## Si: silicon with 1 Ge and 1 P added, and 3 Si removed, in charge state −2, structure 1665ce
PBEsol results
ΔE vs. initial structure: -0.28 eV

## Ag11As (C2/m)
GGA-PBEsol results
ρ: 10.39 g/cm3
density of states at the Fermi level: 0.30 per eV per atom